{"compound": "Al2Ti", "space_group": "I41/amd, No. 141", "system": "point defect Ta_Ti, 1 in 8", "method": "r2SCAN", "lattice constant a [Å]": 3.950, "lattice constant c [Å]": 24.19, "mean distance from the doped site to its 12 nearest neighbours [Å]": 2.830, "change in volume per atom [%]": 0.144}
{"compound": "PdCaBN", "space_group": "P4/nmm, No. 129", "system": "point defect Ba_Ca, 1 in 16", "method": "r2SCAN", "lattice constant a [Å]": 3.786, "lattice constant c [Å]": 7.626, "mean distance from the doped site to its 5 nearest neighbours [Å]": 2.776, "change in volume per atom [%]": 1.429}
{"compound": "BiIrTe", "space_group": "P213, No. 198", "method": "r2SCAN", "lattice constant a [Å]": 6.567, "density [g/cm³]": 12.40, "mean distance to the nearest neighbour [Å]": 2.706, "shortest distance between two atoms [Å]": 2.683, "experiment": "BiIrTe (mayingite, Pa-3): density 12.77 g/cm³ (from X-ray cell)"}
{"compound": "stannite CdCu2GeTe4", "system": "point defect Ti_Cu, 1 in 8", "method": "r2SCAN", "lattice constant a [Å]": 6.225, "lattice constant c [Å]": 12.14, "mean distance from the doped site to its 4 nearest neighbours [Å]": 2.726, "change in volume per atom [%]": 2.578}
{"compound": "ZnCd3S2Se2", "space_group": "P3m1, No. 156", "system": "point defect Cl_Se (next to 4 Cd), 1 in 8", "method": "r2SCAN", "lattice constant a [Å]": 4.154, "lattice constant c [Å]": 13.86, "mean distance from the doped site to its 4 nearest neighbours [Å]": 2.765, "change in volume per atom [%]": 1.100}
{"compound": "PtSiGe", "space_group": "P4/mmm, No. 123", "method": "r2SCAN", "lattice constant a [Å]": 4.183, "lattice constant c [Å]": 11.70, "density [g/cm³]": 9.594, "mean distance to the nearest neighbour [Å]": 2.520, "mean distance from Pt to its 8 nearest neighbours [Å]": 2.555}
{"compound": "Zn9Sc2Ca", "space_group": "C2/m, No. 12", "method": "r2SCAN", "lattice constant a [Å]": 9.128, "lattice constant b [Å]": 5.270, "lattice constant c [Å]": 8.895}
{"compound": "InSc2Y3N6", "space_group": "Cm, No. 8", "system": "point defect Pb_Y (site 2 of 3), 1 in 6", "method": "r2SCAN", "lattice constant a [Å]": 17.37, "lattice constant b [Å]": 3.353, "lattice constant c [Å]": 5.832, "mean distance from the doped site to its 6 nearest neighbours [Å]": 2.466, "change in volume per atom [%]": 0.876}